gaseous GaF3(C2H4) | PBE0-D3(BJ) | Ga-F distance (centre to ligand) 1.740 Å | Ga-C distance (centre to ligand) 2.474 Å | intrinsic atomic orbital charge on the central Ga 1.49 e | Bader charge on the central Ga 2.02 e
gaseous GaF⁺, doublet, cation of: gallium monofluoride | ωB97X-D3(BJ) | Ga-F distance 1.707 Å
gaseous GaFI⁻, singlet, anion of: fluoroiodogallium | ωB97X-D3(BJ) | Ga-F distance 1.851 Å | Ga-I distance 2.799 Å | F-Ga-I angle 97 degrees
gaseous GaF2(OH), name: difluoro(hydroxo)gallium | ωB97X-D3(BJ) | Ga-F distance (center to ligand) 1.733 Å | Ga-O distance 1.759 Å | F-Ga-F angle 117 degrees | smallest F-Ga-O angle 121 degrees | largest F-Ga-O angle 122 degrees
transition state for gas-phase ligand exchange between GaF3 and SiH2Cl2 to give GaHF2 and SiHCl2F, along the singlet reaction coordinate | ωB97X-D3(BJ) | Ga-F distance (breaking bond) 1.90 Å | Ga-F Mayer bond order (breaking bond) 0.53 | Si-H distance (breaking bond) 1.69 Å | Si-H Mayer bond order (breaking bond) 0.50 | Ga-H distance (forming bond) 1.68 Å | Ga-H Mayer bond order (forming bond) 0.45
gaseous GaFCl2⁻, doublet, anion of: dichlorofluorogallium | ωB97X-D3(BJ) | Ga-F distance 1.816 Å | Ga-Cl distance (center to ligand) 2.259 Å | Cl-Ga-Cl angle 108 degrees | smallest Cl-Ga-F angle 106 degrees | largest Cl-Ga-F angle 107 degrees
gaseous GaF | PBE0-D3(BJ) | Ga-F distance (centre to ligand) 1.783 Å | intrinsic atomic orbital charge on the central Ga 0.59 e | Bader charge on the central Ga 0.77 e
gaseous GaF3(PH3) | PBE0-D3(BJ) | Ga-F distance (centre to ligand) 1.746 Å | Ga-P distance (centre to ligand) 2.476 Å | intrinsic atomic orbital charge on the central Ga 1.36 e | Bader charge on the central Ga 1.98 e
activated complex of the bimolecular gas-phase abstraction in which GaF3 and CH3 react to form GaF2 and CH3F, on the doublet potential energy surface | ωB97X-D3(BJ) | Ga-F distance (breaking bond) 1.87 Å | Ga-F Mayer bond order (breaking bond) 0.63 | C-F distance (forming bond) 1.84 Å | C-F Mayer bond order (forming bond) 0.28
product complex (PC) for the ligand exchange GaF3(g) + Si2H6(g) → GaHF2(g) + SiH3SiH2F(g), total electron spin 0 | ωB97X-D3(BJ) | Ga-F distance (bond that the reaction breaks) 2.09 Å | Ga-F Mayer bond order (bond that the reaction breaks) 0.28 | Si-H distance (bond that the reaction breaks) 4.31 Å | Si-H Mayer bond order (bond that the reaction breaks) 0.00 | Ga-H distance (bond that the reaction forms) 1.54 Å | Ga-H Mayer bond order (bond that the reaction forms) 0.97
gas-phase pre-insertion complex of GaF3 and SiCl2 leading to Ga(SiCl2F)F2, total electron spin 0 | ωB97X-D3(BJ) | Ga-F distance (bond that the reaction breaks) 1.97 Å | Ga-F Mayer bond order (bond that the reaction breaks) 0.42 | Ga-Si distance (bond that the reaction forms) 3.09 Å | Ga-Si Mayer bond order (bond that the reaction forms) 0.03 | Si-F distance (bond that the reaction forms) 1.78 Å | Si-F Mayer bond order (bond that the reaction forms) 0.69
gaseous GaFI, name: fluoroiodogallium | ωB97X-D3(BJ) | Ga-F distance 1.765 Å | Ga-I distance 2.495 Å | F-Ga-I angle 118 degrees
pre-reaction complex of the gas-phase silylation GaF3 + Si2H6 → Ga(SiH3)F2 + SiH3F, total electron spin 0 | ωB97X-D3(BJ) | Ga-F distance (bond that the reaction breaks) 1.75 Å | Ga-F Mayer bond order (bond that the reaction breaks) 0.96 | Si-Si distance (bond that the reaction breaks) 2.33 Å | Si-Si Mayer bond order (bond that the reaction breaks) 0.93 | Ga-Si distance (bond that the reaction forms) 2.95 Å | Ga-Si Mayer bond order (bond that the reaction forms) 0.14
the gas-phase silylation GaF3 + SiH2Cl2 → Ga(SiHCl2)F2 + HF | ωB97X-D3(BJ) | Ga-F distance (reacting bond in the first reactant) 1.73 Å | Ga-F Mayer bond order (reacting bond in the first reactant) 1.06 | Hirshfeld charge on the Ga in the first reactant 0.83 e | H-Si distance (reacting bond in the second reactant) 1.47 Å | H-Si Mayer bond order (reacting bond in the second reactant) 0.94
product complex (PC) for the ligand exchange GaF3(g) + Al(CH3)3(g) → Ga(CH3)F2(g) + Al(CH3)2F(g), total electron spin 0 | ωB97X-D3(BJ) | Ga-F distance (bond that the reaction breaks) 1.93 Å | Ga-F Mayer bond order (bond that the reaction breaks) 0.48 | Al-C distance (bond that the reaction breaks) 4.25 Å | Al-C Mayer bond order (bond that the reaction breaks) 0.00 | Ga-C distance (bond that the reaction forms) 1.93 Å | Ga-C Mayer bond order (bond that the reaction forms) 1.13
gas-phase pre-insertion complex of GaF3 and SiF2 leading to Ga(SiF3)F2, total electron spin 0 | ωB97X-D3(BJ) | Ga-F distance (bond that the reaction breaks) 1.90 Å | Ga-F Mayer bond order (bond that the reaction breaks) 0.54 | Ga-Si distance (bond that the reaction forms) 2.93 Å | Ga-Si Mayer bond order (bond that the reaction forms) 0.06 | Si-F distance (bond that the reaction forms) 1.87 Å | Si-F Mayer bond order (bond that the reaction forms) 0.55
ligand redistribution GaF3(g) + BH3(g) → GaHF2(g) + BH2F(g) | ωB97X-D3(BJ) | Ga-F distance (reacting bond in the first reactant) 1.73 Å | Ga-F Mayer bond order (reacting bond in the first reactant) 1.06 | Hirshfeld charge on the Ga in the first reactant 0.83 e | B-H distance (reacting bond in the second reactant) 1.20 Å | B-H Mayer bond order (reacting bond in the second reactant) 0.98 | Hirshfeld charge on the B in the second reactant 0.18 e
gaseous GaF(OH)⁺, singlet, cation of: fluoro(hydroxo)gallium | ωB97X-D3(BJ) | Ga-F distance 1.669 Å | Ga-O distance 1.694 Å | F-Ga-O angle 173 degrees